BaIrNiSi2 (I-4m2, tetragonal) was studied in BEEF-vdW, where its DOS within ~0.4 eV of EF equals 0.543 states/eV per atom.
Within PBEsol+DMFT, Co2PdAl3 (P4/mmm, tetragonal) is found to have a maximum PM-phase persistent d-shell moment of 0.123 μB, a largest instantaneous d-shell magnetic moment of 1.322 μB and a quasiparticle mass enhancement 1/Z of 1.226.
Within PET-OMat-S (machine-learned potential), Nb3C2 (R-3c, rhombohedral) (remark: without LO-TO splitting) is found to have a highest-frequency Γ mode without LO–TO splitting of 680 cm^-1.
Within PET-OMat-S (machine-learned potential), the (100) surface of In2AlAs2Sb (I-4m2) (10.8 Å film) is found to have a surface energy of 0.44 J/m2.
Ge substituting for Al (10-fold site) in LaMn4Al8 (C2/m) (1 in 16) was studied in r2SCAN (remark: not the ground state), where its substitution energy E_sub equals 0.27 eV.
Within PBEsol, Ta at the Hf position (Ta_Hf) in BaHfN2 (P4/nmm, tetragonal) (1 of 8 replaced) (remark: doubtful) is found to have a total magnetic moment per cell of 0.406 μB and a maximum spin magnetic moment on a single atom of 0.039 μB.
Within r2SCAN+SOC, a (010)-oriented TaNb2Mo3 surface (Amm2, orthorhombic) (4.8 Å thin film) is found to have a workfunction of 3.71 eV.
Pb at the In position (Pb_In) (next to 2 As and 2 P) in In2Ga4PAs5 (Cm, monoclinic) (1 of 6 replaced) was studied in HSE06, where its computed widest band gap in the vicinity of the Fermi level equals 0.449 eV and its computed ε(lowest unoccupied) − ε(highest occupied) equals 0.000 eV.
a (101)-oriented PdAuIn4 surface (P4/mmm, tetragonal) (7.4 Å thin film) was studied in vdW-DF3-opt2, where its workfunction equals 4.29 eV.
In substituting for Al in Ca2Al2Se5 (P-3m1) (1 in 8) was studied in rev-vdW-DF2, where its substitution energy E_sub equals 0.81 eV.
Within PET-OMAD-S (machine-learned potential), a neutral In-on-Ag antisite (In_Ag) in Au3Ag2In (P-6m2, hexagonal) (24-atom supercell, elemental reference states) is found to have an energy of formation of -0.04 eV.
Within HSEsol, VB3 (C2/m, monoclinic) is found to have a computed energy gap of 0.00 eV.